## V_Si + 2 H near the Si$_4$O$_5$N$_2$/Si(001) interface, distance from interface 1 into the Si: 1.0 Å
r2SCAN meta-GGA results
remark: one site in one model; its rebonding leaves an atom further out short of a bond; not checked against measurements
binding energy of 2 H relative to free atoms (positive = bound), in charge state +2 before and after: 5.28 eV

## defect complex V_O + 2 H near the heterointerface of an amorphous La$_2$O$_3$ film on amorphous HfO$_2$, a-HfO$_2$ side of interface 1, d = 0.5 Å
HSE06 hybrid DFT results
remark: one site in one model; its depth differs with its charge; not checked against measurements
binding energy of 2 H relative to free atoms (positive = bound), in charge state +1 before and after: 4.92 eV

## an N vacancy with added 2 H near the interface of Si3N4 on the polar faces of GaN, 1.4 Å into the GaN from interface 1, the Ga face, (0001), of GaN against Si3N4
HSE06 hybrid DFT results
remark: one site in one model; a lower state of another sort isn't counted; its depth differs with its charge; not checked against measurements
binding energy relative to 2 free H atoms (positive if bound), Fermi level at the CBM of GaN: 4.05 eV

## a Si vacancy with added 2 H near the interface of nitrided SiO2 on 4H-SiC(11-20), 2.2 Å into the 4H-SiC from interface 1
r2SCAN meta-GGA results
remark: one site in one model; a broken-symmetry spin state; not checked against measurements
binding energy of 2 H relative to free atoms (positive = bound), in charge state -1 before and after: 8.53 eV

## Ga vacancy with added 2 H near the interface of Si3N4 on the polar faces of Al0.25Ga0.75N, interface 1: metal-face Al$_{0.25}$Ga$_{0.75}$N(0001)/Si$_3$N$_4$, 3.2 Å into Al$_{0.25}$Ga$_{0.75}$N
HSE06 hybrid DFT results
remark: one site in one model; a broken-symmetry spin state; not checked against measurements
binding energy of 2 H relative to free atoms (positive = bound), in charge state +1 before and after: 9.23 eV